Relaxed structures from a DFT study of interstitial O near the interface of amorphous HfO2 on amorphous InGa3Zn2O8

They can include metastable forms and reference structures, such as a clean host or a free molecule. Learned potentials proposed many of the starting structures, and made any amorphous part.

A periodic cell (Ga30Hf40In10O161Zn20), relaxed in r2SCAN:
261
Lattice="11 0 0 0 11 0 0 0 25.96" pbc="T T T"
O 5.455 3.862 0.088
O 6.246 8.46 0.081
Ga 0.813 4.843 0.197
O 0.657 1.35 0.393
Ga 1.766 9.38 0.536
O 4.39 5.954 0.684
O 4.249 10.909 0.662
O 10.259 5.839 0.947
O 0.397 8.136 0.864
O 3.367 8.478 0.92
In 9.769 2.392 1.106
Zn 4.855 1.683 1.184
O 7.742 9.921 1.399
O 1.783 5.486 1.686
O 7.151 5.767 1.665
Zn 7.373 0.814 1.769
Zn 7.043 7.869 1.803
In 9.814 9.741 1.855
O 1.046 10.369 1.962
Ga 4.456 9.701 2.104
Ga 1.417 1.267 2.159
O 3.175 1.973 2.232
Zn 5.775 4.412 2.157
O 6.315 2.45 2.275
Ga 0.468 6.759 2.273
O 0.608 3.007 2.402
In 3.437 6.737 2.436
O 8.982 7.711 2.355
O 9.402 0.819 2.499
Ga 8.86 5.574 2.516
O 8.915 3.686 2.554
Zn 2.624 3.806 2.688
O 5.212 8.02 2.863
O 5.724 10.955 2.994
O 1.681 7.817 3.158
O 4.249 4.846 3.339
O 3.327 10.091 3.522
O 10.56 5.772 3.569
Zn 7.665 2.781 3.716
Zn 4.036 0.917 3.777
Ga 1.491 9.614 3.753
Ga 0.157 4.051 3.892
O 10.312 9.575 3.998
O 1.18 0.72 4.102
O 8.134 5.997 4.28
In 10.098 0.738 4.529
In 9.043 7.886 4.502
Ga 6.731 10.584 4.461
O 1.897 4.246 4.564
Ga 5.425 7.821 4.713
O 7.086 8.823 4.715
O 8.018 0.913 4.935
O 3.466 6.854 4.862
O 10.217 2.939 5.03
O 6.613 3.508 5.114
Ga 3.478 5.003 5.148
O 3.68 1.941 5.297
Ga 7.2 5.147 5.562
O 1.608 9.264 5.614
O 5.87 6.38 5.731
O 5.86 0.19 5.971
In 1.902 1.213 6.044
Ga 2.75 7.968 6.128
Zn 5.067 2.867 6.181
O 4.562 8.641 6.35
O 9.722 7.86 6.465
O 10.811 0.285 6.57
Zn 0.007 9.27 6.7
Ga 7.437 1.053 6.765
Ga 10.43 3.369 6.802
O 4.072 4.491 6.84
Ga 4.734 10.33 7.115
O 1.042 2.627 7.319
O 10.526 5.113 7.302
O 7.931 5.154 7.281
Zn 5.653 7.198 7.421
O 3.031 10.976 7.403
O 6.308 2.275 7.578
O 9.08 2.277 7.565
Ga 9.113 6.578 7.633
O 2.035 7.383 7.718
O 8.308 10.713 7.783
Ga 9.917 0.598 8.212
O 7.398 7.608 8.243
Zn 0.926 5.84 8.286
O 5.774 10.364 8.616
In 7.689 3.565 8.673
O 0.39 9.787 8.666
Ga 4.206 4.633 8.778
O 4.546 6.617 8.893
Ga 7.443 9.383 8.863
Ga 2.195 10.3 8.907
Zn 1.764 2.636 9.022
O 3.766 2.837 9.149
Zn 5.457 1.495 9.179
O 10.202 6.876 9.214
Ga 2.849 7.354 9.456
O 6.013 4.585 9.594
O 2.366 5.432 9.607
O 3.463 9.141 9.577
O 1.947 0.75 9.966
O 9.904 0.982 10.039
Ga 10.718 8.666 10.023
O 7.172 2.014 10.084
O 8.945 9.302 10.135
In 6.328 6.611 10.194
O 8.867 4.136 10.439
O 6.427 8.806 10.493
O 1.338 7.817 10.605
Ga 9.557 5.849 10.681
Ga 4.864 9.858 10.677
O 4.834 0.68 10.786
O 1.132 3.116 10.762
Ga 8.305 0.906 11.018
Zn 0.489 0.436 11.141
In 3.308 1.976 11.207
O 8.149 6.832 11.195
Ga 1.845 4.776 11.421
Zn 7.199 3.452 11.529
O 3.547 4.004 11.694
O 10.982 5.31 11.685
Ga 7.957 8.78 11.697
O 5.071 6.678 11.865
O 0.091 9.598 11.861
In 10.255 3.139 12.015
O 7.699 10.656 12.218
O 4.516 9.355 12.395
O 8.329 2.092 12.498
Ga 4.725 5.059 12.531
Ga 1.144 8.037 12.496
O 10.954 1.285 12.807
O 2.119 6.319 12.826
O 2.79 0.92 12.922
O 6.248 4.139 12.964
Zn 5.693 8.044 13.195
O 1.284 3.715 13.321
O 10.591 7.4 13.395
O 7.597 8.221 13.391
Zn 10.37 10.403 13.467
Zn 3.458 10.215 13.635
O 9.706 4.202 13.805
Hf 0.258 5.518 13.867
Hf 7.408 0.805 14.082
Hf 1.532 1.923 14.092
O 2.103 8.623 14.063
O 4.314 5.246 14.382
Zn 8.92 7.422 14.54
O 5.715 2.035 14.692
Hf 3.183 6.93 14.712
O 8.928 10.683 14.731
Hf 5.777 4.031 15.03
O 4.923 7.949 14.975
O 0.56 10.849 15.043
O 8.44 2.143 15.329
O 6.121 10.622 15.263
O 1.67 5.669 15.369
O 2.997 2.418 15.485
O 3.318 10.564 15.533
O 7.363 5.075 15.58
O 10.082 5.959 15.608
O 0.337 2.268 15.721
Hf 9.164 4.075 15.809
Hf 9.935 0.873 16.097
Hf 4.591 1.004 16.098
O 7.954 7.899 16.159
Hf 1.566 9.489 16.157
Hf 6.171 8.876 16.423
O 2.7 7.691 16.602
O 10.995 8.131 16.692
O 5.422 3.972 17.018
Hf 1.821 3.025 17.126
O 10.97 4.155 17.068
Hf 0.691 6.235 17.076
O 5.483 7.192 17.546
O 10.144 10.404 17.48
O 5.931 1.218 17.596
O 8.453 4.294 17.713
Hf 9.14 8.525 17.731
Hf 6.864 5.638 17.793
O 3.494 1.921 17.881
O 9.511 1.853 17.864
O 4.955 9.712 17.939
O 7.504 9.736 17.888
O 2.145 10.139 17.892
O 2.196 4.85 18.013
Hf 3.7 8.089 18.426
O 1.047 1.811 18.523
O 8.243 6.88 18.676
Hf 5.266 2.866 18.785
Hf 10.067 3.672 18.899
O 10.761 5.807 18.904
O 1.667 7.541 18.975
Hf 10.056 0.428 19.244
Hf 6.4 10.967 19.21
Hf 2.66 0.554 19.314
O 6.11 4.775 19.424
O 10.141 8.499 19.543
O 6.919 2.121 19.747
O 3.843 6.47 19.669
Hf 1.781 5.642 19.914
O 4.617 0.965 19.974
O 3.237 9.443 20.082
O 8.346 10.836 20.122
O 0.765 10.822 20.184
O 0.728 3.933 20.324
O 8.87 4.571 20.254
O 9.887 2.104 20.402
O 4.209 3.481 20.445
Hf 9.449 6.56 20.436
Hf 0.993 8.805 20.477
O 6.122 9.804 20.957
O 2.35 1.664 21.131
Hf 7.577 3.325 21.216
Hf 4.737 5.37 21.193
O 0.405 6.841 21.249
O 8.039 7.753 21.313
Hf 0.533 2.326 21.543
O 2.654 5.62 21.747
Hf 8.061 9.695 21.837
Hf 4.34 9.093 21.86
Hf 4.21 2.056 22.011
O 6.636 4.953 21.978
O 5.291 7.243 21.995
O 10.188 9.553 21.986
O 2.25 8.484 22.145
O 6.263 2.141 22.449
O 4.2 0.016 22.508
O 9.149 5.782 22.452
O 8.813 2.827 22.761
O 4.274 3.993 22.938
Hf 7.244 6.709 22.956
Hf 1.579 6.806 23.05
O 0.498 3.525 23.132
O 0.386 0.977 23.241
O 8.554 10.98 23.513
O 7.303 8.717 23.559
Hf 9.643 4.4 23.831
Hf 10.645 10.188 23.774
O 3.148 1.75 24.015
O 0.298 8.225 23.969
O 4.24 8.982 23.988
Hf 7.395 1.928 24.196
O 5.778 6.088 24.433
O 3.067 6.421 24.366
O 0.294 5.809 24.511
O 6.063 0.256 24.639
Hf 3.921 10.906 24.555
Hf 1.263 2.197 24.666
Hf 4.021 4.638 24.777
O 8.468 6.438 24.756
O 7.997 3.771 24.893
O 1.862 10.318 24.927
Hf 7.483 9.956 25.24
O 5.597 2.513 25.444
Hf 10.142 7.342 25.377
Hf 4.631 7.531 25.358
O 9.548 9.404 25.441
O 10.624 3.497 25.516
O 2.29 3.854 25.475
Zn 7.116 5.275 25.754
O 8.285 1.164 25.917

A periodic cell (Ga30Hf40In10O161Zn20, charge -2), relaxed in r2SCAN:
261
Lattice="11 0 0 0 11 0 0 0 25.96" pbc="T T T"
O 8.254 1.428 0.001
Ga 0.908 4.903 0.067
Ga 1.774 9.31 0.409
O 0.56 1.328 0.498
O 4.473 0.009 0.708
O 4.495 5.707 0.716
O 10.393 5.963 0.814
Zn 4.846 1.911 0.976
O 3.51 8.496 0.952
In 9.807 2.465 1.137
O 0.049 8.43 1.136
O 7.706 9.927 1.262
O 1.829 5.531 1.625
Zn 7.317 0.834 1.689
O 7.178 5.777 1.688
Zn 6.996 7.892 1.747
In 9.684 9.762 1.95
Zn 5.67 4.557 2.007
O 1.419 10.377 1.973
Ga 4.541 9.756 2.089
Ga 1.487 1.259 2.15
O 3.224 2.042 2.191
O 6.23 2.649 2.186
Ga 0.487 6.83 2.195
In 3.48 6.744 2.403
O 9.336 0.85 2.505
O 0.651 3.005 2.46
O 8.802 7.696 2.496
O 8.982 3.769 2.609
Ga 8.852 5.67 2.607
Zn 2.588 3.859 2.67
O 5.258 8.021 2.877
O 5.889 0.068 3
O 1.772 7.829 3.099
O 4.224 4.893 3.374
O 10.601 5.836 3.5
Zn 7.57 2.922 3.605
Zn 4.181 1.047 3.676
Ga 1.75 9.641 3.686
O 3.58 10.115 3.653
Ga 0.13 4.099 3.875
O 1.204 0.699 4.1
O 10.117 9.641 4.084
O 8.24 5.945 4.433
In 10.103 0.781 4.511
Ga 6.762 10.641 4.527
O 1.867 4.299 4.596
In 8.928 7.939 4.592
Ga 5.37 7.851 4.735
O 3.484 6.893 4.911
O 7.003 8.872 4.854
O 8.051 0.937 5.01
O 10.253 2.958 5.045
O 3.712 1.998 5.239
O 6.648 3.489 5.159
Ga 3.462 5.028 5.152
O 1.607 9.257 5.544
Ga 7.186 5.137 5.631
O 5.886 6.408 5.744
O 5.859 0.266 6.02
In 1.933 1.286 5.99
Zn 5.082 2.867 6.196
Ga 2.738 7.995 6.155
O 4.54 8.667 6.413
O 9.716 7.888 6.52
O 10.837 0.334 6.587
Zn 10.975 9.338 6.578
Ga 7.473 1.112 6.797
Ga 10.45 3.373 6.808
O 4.084 4.503 6.845
Ga 4.733 10.37 7.124
O 1.088 2.677 7.31
O 10.519 5.119 7.322
O 3.02 0.017 7.375
O 7.915 5.169 7.356
Zn 5.651 7.238 7.422
O 6.325 2.312 7.626
O 9.111 2.295 7.613
Ga 9.126 6.577 7.656
O 2.019 7.396 7.732
O 8.31 10.746 7.828
Ga 9.948 0.586 8.237
Zn 0.933 5.843 8.282
O 7.394 7.623 8.264
O 0.376 9.788 8.648
O 5.761 10.368 8.647
In 7.713 3.57 8.728
Ga 4.223 4.638 8.768
O 4.55 6.629 8.893
Ga 7.453 9.399 8.874
Ga 2.173 10.316 8.861
Zn 1.77 2.627 9.024
Zn 5.478 1.525 9.212
O 3.772 2.845 9.157
O 10.212 6.86 9.246
Ga 2.86 7.368 9.452
O 3.448 9.164 9.542
O 6.011 4.588 9.609
O 2.376 5.437 9.602
O 1.938 0.744 9.955
Ga 10.729 8.656 10.007
O 9.943 0.973 10.07
O 7.202 2.002 10.134
O 8.96 9.294 10.135
In 6.35 6.616 10.171
O 8.89 4.117 10.485
O 6.45 8.818 10.506
O 1.353 7.813 10.607
Ga 4.872 9.874 10.623
Ga 9.577 5.83 10.715
O 4.839 0.696 10.8
O 1.174 3.11 10.783
Ga 8.351 0.894 11.05
Zn 0.525 0.387 11.179
In 3.295 1.978 11.208
O 8.163 6.82 11.199
Ga 1.87 4.796 11.401
Zn 7.261 3.43 11.595
O 3.547 3.995 11.718
O 0.005 5.273 11.704
Ga 7.984 8.768 11.702
O 5.079 6.656 11.832
O 0.072 9.561 11.876
In 10.317 3.097 12.065
O 4.511 9.328 12.33
O 7.792 10.633 12.263
O 8.375 2.066 12.545
Ga 4.761 5.039 12.514
Ga 1.135 8.008 12.495
O 10.983 1.233 12.844
O 2.117 6.274 12.817
O 2.779 0.871 12.882
O 6.268 4.129 12.982
Zn 5.696 8.034 13.139
O 1.258 3.632 13.394
O 10.597 7.348 13.391
O 7.599 8.197 13.388
Zn 10.341 10.371 13.499
Zn 3.48 10.178 13.591
O 9.705 4.177 13.819
Hf 0.275 5.468 13.895
O 2.127 8.585 14.027
Hf 7.485 0.781 14.14
Hf 1.588 1.843 14.147
O 4.318 5.229 14.355
Zn 8.944 7.389 14.521
O 5.812 2.021 14.708
Hf 3.191 6.896 14.691
O 8.941 10.621 14.836
O 4.934 7.912 14.915
Hf 5.747 4.006 15.056
O 0.527 10.737 15.053
O 6.134 10.583 15.221
O 8.556 2.093 15.4
O 3.126 2.467 15.409
O 1.692 5.639 15.38
O 3.292 10.601 15.458
O 7.354 5.028 15.593
O 10.1 5.926 15.619
Hf 9.154 4.069 15.834
O 0.511 2.077 15.855
Hf 4.621 0.981 16.069
O 7.977 7.792 16.136
Hf 1.604 9.437 16.138
Hf 9.986 0.8 16.23
Hf 6.205 8.807 16.35
O 2.765 7.677 16.567
O 0.028 8.091 16.682
O 5.415 3.97 17.029
O 10.984 4.083 17.04
Hf 1.916 3.046 17.116
Hf 0.711 6.182 17.116
O 5.528 7.154 17.52
O 5.983 1.222 17.552
O 10.1 10.328 17.606
O 8.479 4.214 17.738
Hf 9.157 8.452 17.713
O 3.548 1.861 17.789
Hf 6.907 5.598 17.819
O 7.479 9.626 17.818
O 4.927 9.684 17.803
O 2.118 10.188 17.832
O 9.589 1.727 18.009
O 2.212 4.851 18.011
Hf 3.752 7.992 18.409
O 1.188 1.988 18.622
O 8.274 6.825 18.706
Hf 5.292 2.868 18.805
Hf 10.14 3.551 18.93
O 10.779 5.728 18.913
O 1.699 7.46 18.888
Hf 6.271 10.871 19.07
Hf 2.644 0.581 19.26
O 6.105 4.785 19.422
Hf 9.947 0.207 19.478
O 10.177 8.44 19.509
O 3.861 6.404 19.644
O 6.897 2.184 19.79
O 4.614 0.936 19.916
Hf 1.791 5.595 19.985
O 3.255 9.329 20.008
O 8.076 10.83 20.02
O 0.849 10.762 20.104
O 8.936 4.479 20.271
O 4.15 3.462 20.392
O 0.739 3.904 20.417
Hf 1.087 8.745 20.371
O 9.932 1.98 20.491
Hf 9.5 6.49 20.477
O 5.97 9.638 20.765
O 2.401 1.545 21.157
Hf 4.728 5.349 21.226
O 0.465 6.841 21.204
Hf 7.608 3.301 21.286
O 8.101 7.72 21.34
O 9.92 10.004 21.533
Hf 0.611 2.232 21.573
Hf 7.822 9.661 21.719
O 2.671 5.735 21.779
Hf 4.303 9.037 21.879
Hf 4.248 2.013 21.99
O 6.645 4.941 21.976
O 5.254 7.196 22.02
O 2.22 8.607 22.131
O 6.254 2.157 22.5
O 9.133 5.698 22.473
O 4.337 10.963 22.515
O 4.268 3.967 22.843
O 8.766 2.771 22.878
Hf 7.269 6.683 22.998
O 0.581 3.354 23.182
Hf 1.625 6.967 23.2
O 0.432 0.862 23.256
O 10.795 8.247 23.383
O 7.001 8.727 23.415
O 8.389 10.849 23.393
Hf 10.341 10.214 23.455
Hf 9.774 4.324 23.808
O 3.289 1.772 23.973
O 4.175 8.944 24.041
O 0.295 5.777 24.338
O 3.233 6.211 24.277
Hf 7.207 2.194 24.387
O 5.846 5.971 24.484
Hf 4.042 10.917 24.584
O 6.143 0.338 24.734
Hf 1.354 1.99 24.748
Hf 4.154 4.415 24.75
O 8.501 6.819 24.745
O 8.087 4.013 24.924
Hf 7.45 9.851 25.114
O 2.103 10.707 25.14
O 1.491 7.898 25.159
Hf 4.538 7.423 25.332
Hf 10.347 7.541 25.286
O 9.538 9.512 25.28
O 5.519 3.004 25.396
O 10.724 3.495 25.526
O 2.355 3.751 25.485
Zn 7.339 5.564 25.765
O 6.217 8.352 25.957

A periodic cell (Ga30Hf40In10O161Zn20, charge +1, net moment 1 μB), relaxed in HSE06:
261
Lattice="11 0 0 0 11 0 0 0 25.96" pbc="T T T"
O 6.222 8.376 0.053
Ga 0.897 4.85 0.172
O 0.62 1.333 0.372
O 4.324 0.023 0.648
Ga 1.808 9.379 0.559
O 0.457 8.129 0.838
O 4.523 4.842 0.882
O 10.304 5.844 0.931
O 3.443 8.478 0.904
Zn 4.847 1.927 1.013
In 9.76 2.421 1.081
O 4.435 6.118 1.058
O 7.735 9.935 1.308
Zn 7.317 0.819 1.69
O 1.875 5.543 1.673
O 7.098 5.743 1.813
Zn 7.059 7.921 1.779
In 9.802 9.797 1.803
O 1.039 10.401 1.941
Ga 1.433 1.302 2.106
Ga 4.479 9.771 2.058
O 3.183 2.043 2.173
O 6.341 2.502 2.226
Ga 0.515 6.77 2.22
O 8.989 7.742 2.334
O 0.608 3.021 2.355
O 9.345 0.869 2.506
Ga 8.884 5.648 2.543
O 9.014 3.753 2.586
Zn 2.605 3.849 2.714
Zn 5.907 4.356 2.804
In 3.389 6.853 2.885
O 5.194 8.092 2.98
O 5.764 10.989 2.975
O 1.63 7.907 3.167
O 3.318 10.17 3.44
O 4.154 4.889 3.538
O 10.606 5.82 3.542
Zn 4.055 0.994 3.679
Zn 7.847 2.719 3.733
Ga 0.061 4.037 3.827
Ga 1.488 9.713 3.75
O 10.33 9.641 3.945
O 1.193 0.772 4.089
O 8.206 6.095 4.322
Ga 6.783 10.702 4.433
In 10.125 0.758 4.53
In 9.171 7.936 4.487
O 1.782 4.108 4.599
O 7.252 8.967 4.699
O 6.543 3.714 4.818
Ga 5.66 8.015 4.768
O 8.042 1.017 4.952
O 10.142 2.961 5.023
O 3.165 6.739 5.044
O 3.738 1.958 5.261
Ga 3.279 4.921 5.282
Ga 7.204 5.245 5.544
O 1.62 9.343 5.609
O 5.856 6.476 5.684
O 5.902 0.212 5.959
In 1.948 1.274 6.015
Zn 5.13 2.932 6.101
Ga 2.721 8.038 6.187
O 4.569 8.688 6.283
O 9.772 7.889 6.463
O 10.814 0.327 6.565
Zn 0.037 9.32 6.737
Ga 7.455 1.052 6.802
Ga 10.455 3.394 6.789
O 4.092 4.478 6.876
Ga 4.745 10.37 7.087
O 7.926 5.177 7.242
O 1.071 2.653 7.297
O 10.527 5.134 7.313
O 3.044 0.009 7.39
Zn 5.621 7.19 7.424
O 6.354 2.352 7.501
O 9.11 2.318 7.587
Ga 9.119 6.608 7.615
O 2.008 7.482 7.779
O 8.337 10.733 7.782
Ga 9.93 0.64 8.214
O 7.393 7.635 8.195
Zn 0.899 5.915 8.315
O 5.803 10.415 8.564
In 7.706 3.605 8.67
O 0.407 9.833 8.688
Ga 4.197 4.644 8.806
Ga 7.445 9.395 8.844
O 4.531 6.643 8.899
Ga 2.216 10.339 8.908
Zn 1.766 2.645 9.027
Zn 5.463 1.543 9.15
O 3.774 2.846 9.167
O 10.187 6.899 9.216
Ga 2.845 7.387 9.487
O 6.015 4.624 9.563
O 2.366 5.454 9.607
O 3.47 9.177 9.59
O 1.957 0.778 9.976
O 9.898 0.987 10.04
O 7.173 2.042 10.049
Ga 10.721 8.7 10.03
O 8.937 9.31 10.12
In 6.306 6.63 10.204
O 8.851 4.165 10.434
O 6.414 8.826 10.46
O 1.333 7.831 10.618
O 1.087 3.145 10.745
Ga 9.543 5.87 10.683
Ga 4.865 9.882 10.695
O 4.847 0.697 10.76
Ga 8.293 0.934 11.002
Zn 0.484 0.453 11.139
In 3.331 1.977 11.211
O 8.129 6.856 11.164
Ga 1.823 4.78 11.415
Zn 7.218 3.473 11.534
O 3.524 4.005 11.683
O 10.961 5.328 11.693
Ga 7.939 8.806 11.674
O 5.062 6.67 11.868
O 0.082 9.601 11.854
In 10.26 3.145 12.026
O 7.686 10.681 12.196
O 4.529 9.373 12.402
O 8.339 2.105 12.48
Ga 4.703 5.052 12.528
Ga 1.124 8.03 12.505
O 10.97 1.294 12.816
O 2.102 6.316 12.829
O 2.798 0.939 12.918
O 6.214 4.119 12.955
Zn 5.688 8.046 13.197
O 1.277 3.721 13.315
O 10.584 7.402 13.414
O 7.593 8.238 13.361
Zn 10.376 10.419 13.463
Zn 3.441 10.216 13.63
O 9.708 4.19 13.812
Hf 0.248 5.516 13.872
Hf 7.408 0.793 14.082
Hf 1.546 1.941 14.091
O 2.098 8.611 14.063
O 4.302 5.232 14.375
Zn 8.908 7.447 14.529
O 5.724 2.02 14.699
Hf 3.173 6.909 14.71
O 8.922 10.676 14.725
Hf 5.76 4.013 15.023
O 4.912 7.928 14.972
O 0.534 10.804 15.058
O 8.461 2.123 15.329
O 6.12 10.608 15.26
O 1.659 5.659 15.368
O 3.009 2.424 15.488
O 3.297 10.566 15.528
O 7.348 5.046 15.584
O 10.083 5.932 15.62
O 0.372 2.217 15.738
Hf 9.152 4.066 15.811
Hf 9.937 0.844 16.1
Hf 4.595 0.977 16.096
Hf 1.562 9.446 16.139
O 7.947 7.864 16.165
Hf 6.163 8.85 16.421
O 2.689 7.661 16.596
O 10.989 8.1 16.71
O 5.421 3.957 17.013
Hf 1.824 2.985 17.139
O 10.962 4.112 17.075
Hf 0.683 6.194 17.082
O 5.479 7.182 17.545
O 10.105 10.374 17.494
O 5.945 1.191 17.595
O 8.447 4.274 17.721
Hf 9.134 8.481 17.74
Hf 6.859 5.628 17.783
O 9.521 1.829 17.876
O 3.501 1.863 17.865
O 4.944 9.702 17.921
O 7.489 9.688 17.888
O 2.163 10.052 17.887
O 2.18 4.823 18.012
Hf 3.673 8.085 18.418
O 1.054 1.746 18.526
O 8.239 6.841 18.692
Hf 5.287 2.84 18.757
Hf 10.051 3.646 18.904
O 10.756 5.755 18.924
O 1.653 7.498 18.995
Hf 10.054 0.407 19.242
Hf 6.401 10.921 19.189
Hf 2.655 0.485 19.281
O 6.097 4.764 19.414
O 10.124 8.417 19.553
O 3.845 6.474 19.671
O 6.909 2.092 19.776
Hf 1.778 5.604 19.919
O 4.622 0.922 19.967
O 3.248 9.413 20.086
O 8.347 10.784 20.116
O 0.76 10.765 20.157
O 4.168 3.447 20.347
O 0.736 3.877 20.314
O 8.869 4.522 20.293
O 9.869 2.067 20.443
Hf 9.453 6.499 20.453
Hf 0.96 8.754 20.506
O 6.126 9.722 20.914
O 2.356 1.579 21.099
Hf 4.757 5.322 21.122
Hf 7.59 3.254 21.265
O 0.405 6.775 21.285
O 8.026 7.653 21.352
Hf 0.558 2.267 21.514
O 2.666 5.591 21.743
Hf 4.358 9.046 21.836
Hf 8.074 9.606 21.799
Hf 4.229 1.965 21.886
O 10.239 9.448 21.929
O 6.628 4.904 21.994
O 5.259 7.155 22.087
O 2.279 8.421 22.14
O 6.236 2.116 22.468
O 9.123 5.734 22.529
O 4.22 10.963 22.501
O 4.253 3.918 22.759
O 8.704 2.794 22.899
Hf 7.227 6.652 22.986
O 0.469 3.447 23.116
Hf 1.63 6.751 23.067
O 0.418 0.913 23.222
O 7.157 8.681 23.498
O 8.636 10.738 23.477
Hf 10.636 10.136 23.721
Hf 9.666 4.335 23.851
O 3.169 1.76 23.986
O 0.347 8.206 23.975
O 4.241 8.978 23.984
Hf 7.138 2.144 24.361
O 0.302 5.783 24.494
O 3.095 6.299 24.46
Hf 3.937 10.934 24.55
Hf 4.141 4.345 24.616
O 5.696 5.893 24.626
O 6.1 0.274 24.665
Hf 1.258 2.163 24.652
O 8.402 6.608 24.819
O 8.022 3.91 25.009
O 1.962 10.339 24.977
Hf 7.49 9.904 25.143
O 5.432 2.905 25.304
Hf 4.563 7.542 25.258
O 2.323 3.815 25.426
Hf 10.177 7.338 25.376
O 10.681 3.502 25.524
O 9.584 9.398 25.468
O 8.246 1.289 25.884
Zn 7.193 5.384 25.894
